## amorphous SiO2 with 4.1 OH per nm², surface O atom (bonded to Si, and to B of the adsorbate; 0.4 Å below the adsorbate-free surface's top heavy atom) beside the adsorbed product of the step O-H* + BCl3 → O-BCl2* + HCl, coverage 0.69 per nm²
HSE06 ΔSCF on r2SCAN+rVV10 geometries results
remark: its lab check passed, but had no case like this; one small patch, and a learned potential made the glass; the surface is metastable, as it has a lower form; the product may have lower forms
O 1s XPS binding energy referred to the vacuum level of the surface before adsorption and calibrated to a single measured peak: 538.88 eV
O 1s BE shift from the substrate signal: 0.71 eV

## am-HfO2 with a surface OH concentration of 6.7 per nm², surface O atom (bonded to Hf, and to Ta of the adsorbate; accepting an H bond from O; 0.1 Å below the adsorbate-free surface's top heavy atom) beside intact adsorbed TaCl5, surface coverage 0.84 nm⁻²
r2SCAN ΔSCF on r2SCAN+rVV10 geometries results
remark: its lab check passed, but had no case like this; one small patch, and a learned potential made the glass; a bond of the surface opens
O 1s XPS binding energy referred to the vacuum level of the surface before adsorption and calibrated to a single measured peak: 535.02 eV
O 1s BE shift from the substrate signal: 0.67 eV
O 1s BE shift from the substrate line (initial-state part only): 0.60 eV
core-hole screening contribution to the O 1s BE shift relative to the substrate signal: 0.07 eV

## am-Al2O3 with a surface OH concentration of 7.2 per nm², O atom (bonded to C) of intact adsorbed CoCp(CO)2, surface coverage 0.90 nm⁻²
r2SCAN ΔSCF on r2SCAN+rVV10 geometries results
remark: its lab check passed, but had no case like this; one small patch, and a learned potential made the glass; the surface is metastable, as it has a lower form
O 1s XPS binding energy referred to the vacuum level of the surface before adsorption and calibrated to a single measured peak: 539.12 eV
O 1s BE shift from the substrate signal: 3.09 eV
O 1s BE shift from the substrate line (initial-state part only): 3.05 eV
core-hole screening contribution to the O 1s BE shift relative to the substrate signal: 0.04 eV

## am-InGaZnO4 with a surface OH concentration of 6.9 per nm², surface O atom (bonded to H, Zn and Ga; donating an H bond to O; 0.5 Å below the adsorbate-free surface's top heavy atom) beside reacted MeOH (split into CH3O (on Ga) and H (on O)), surface coverage 0.86 nm⁻²
PBEsol ΔSCF on r2SCAN+rVV10 geometries results
remark: its lab check passed, but had no case like this; one small patch, and a learned potential made the glass; the surface is metastable, as it has a lower form; other products may be lower
O 1s XPS binding energy referred to the vacuum level of the surface before adsorption and calibrated to a single measured peak: 536.21 eV
O 1s BE shift from the substrate signal: 1.57 eV

## Mo(110), with half a layer of O in threefold hollows (2×1), O atom (in CHO2; bonded to C, and to Mo of the surface; accepting an H bond from O) of reacted HCOOH (split into CHO2 (on Mo) and H (on O)), coverage 0.89 per nm²
RPBE ΔSCF on r2SCAN+rVV10 geometries results
remark: other products may be lower
O 1s BE (vs. E_F, one-point calibration to experiment): 532.04 eV